Simulation summary

Q: What does HSE06 on r2SCAN geometries give for an O atom (bonded to 1 In, 1 Ga and 2 Zn; 3.03 Å from the defect) at an O vacancy (charge 0; the missing O was bonded to 2 In and 1 Ga; nearest metals In at 1.5 Å, Ga at 1.7 Å, In at 2.5 Å, Zn at 3.2 Å and In at 3.5 Å) in low-density amorphous InGaZnO4 (5.53 g/cm³) (remark: such values missed their lab check; a learned potential made the glass)?
A: The ¹⁷O quadrupole coupling C_Q (eQV_zz/h) is 3.17 MHz.